Computed values

Calculations on Y₃Ni₂Ge₇ (Cmmm) with DFT (r2SCAN) yield a formation enthalpy of -0.63 eV per atom.
With DFT (r2SCAN), we obtain for La6Ag2In (Immm) a formation enthalpy of -0.24 eV per atom.
Calculations on BaSr6Mg2 (P4/mmm) with DFT (r2SCAN) yield a formation enthalpy of 0.04 eV per atom.
With DFT (r2SCAN), we obtain for SrPdPuO₆ (P-31c) a formation enthalpy of -2.09 eV per atom.